Within mBEEF, pyrite-type SiN2 (uniaxially strained by +2.4% along [001]) is found to have an effective mass of electrons of 0.62 m_0.
Within vdW-DF-cx, Ruddlesden-Popper strontium orthostannate (space group I4/mmm) (at p = 6 GPa) is found to have an effective mass of electrons of 0.36 m_0.
Within DFT (LDA), Cs2CaZn2S4 (space group C2/m) is found to have an effective mass of electrons of 0.45 m_0.
Within DFT-r2SCAN, GaAl5P5As (space group P3m1) is found to have an effective mass of electrons of 0.33 m_0.
Within mBEEF, C10H8FNO2S (space group P-1) (remark: doubtful) is found to have an effective mass of electrons of 4.79 m_0.
Tl2TeCl4I2 (space group I4/m) was studied in DFT-r2SCAN, where its effective mass of electrons equals 0.79 m_0.
Within LAK, C2H6O2S (space group Cmcm) is found to have an effective mass of electrons of 0.60 m_0.
OsS2Br12 (space group C2/m) was studied in DFT-r2SCAN (remark: doubtful), where its effective mass of electrons equals 1.83 m_0.